Calculations on Heusler VMn2Al (110) (10.1 Å slab) with PBEsol (remark: doubtful) yield a mean NN distance of 2.440 Å, a film thickness t from the outermost nuclear positions of 8.441 Å and a smallest interatomic separation of 2.370 Å.
With PBE, we obtain for a (001) film of ZrTiO4 (about 8 Å thick ({001} on the underlying tetragonal axes), with Se for the outermost O) a mean NN distance of 2.074 Å, a geometric thickness (center to center of the outermost atoms) of 8.233 Å and a first-neighbor distance from a substitutional site to the film's host atoms of 2.404 Å.